First-principles data

Calculations on ZnBeCd2S3Se in Pm, no. 6 with mBJ yield a CBM effective mass of 0.27 m₀.
With DFT-r2SCAN, we obtain for InZr2N in P63/mmc, no. 194 (+1.5% (0001) biaxial strain) a volume of 18 Å³ per atom.
Calculations on La2Na2SSe3 in P3m1, no. 156 with DFT-HSE06 yield a CBM effective mass of 0.58 m₀.
With optB88-vdW, we obtain for Nb2Ta2Hf in C2/m, no. 12 a density of states N(E) averaged over approximately E_F ± 0.2 eV of 1.456 states/eV per atom.